PBEsol on HSE06 geometries predicts that Au on In's site in zinc-blende InP [F-43m] (charge +1, spin 3/2, about Td symmetry, nucleus: P with 4 In at 2.56 to 2.57 Å, 6.42 Å from the atom with the most spin, mean of 12 alike) (remark: the ground state is unsure; a mean over unlike nuclei or directions; not a gapped ground state in this method) has a ∫(ρ↑ − ρ↓) dV over the atom's Voronoi cell of 0.037 electrons.
r2SCAN meta-GGA gives an O atom (bonded to 3 In and 1 Ga; 2.98 Å from the defect) at interstitial H (charge -1; as a hydroxyl; nearest metals In at 2.5 Å, In at 2.5 Å, Zn at 2.5 Å, In at 2.8 Å and In at 3.0 Å) in non-crystalline In–Ga–Zn oxide with [In]:[Ga]:[Zn] = 4:1:1 (remark: not checked against measurements; a learned potential made the glass; metals trap two of the electrons, and in HSE06 such forms are almost never as stable as charge +1; includes a lasting rearrangement of the glass; without the cell's charged background, about 0.2 eV higher per unit of positive charge; with the core hole its sign may differ) an initial-state contribution to the O 1s binding energy shift from the average over O atoms in the defect-free film of -0.24 eV and a ΔEB(O 1s, initial state) with respect to the same site in the defect-free cell of 0.10 eV.